First-principles data

With optB88-vdW//rev-vdW-DF2, we obtain for CH3 adsorbed on the Ru(10-15) surface with 1.8 preadsorbed EtCp ligands per nm² (surface cell area 1.69 nm²) (remark: the same calculation in rev-vdW-DF2 missed its lab check on clean surfaces) an adsorption energy (negative if bound) of -2.40 eV.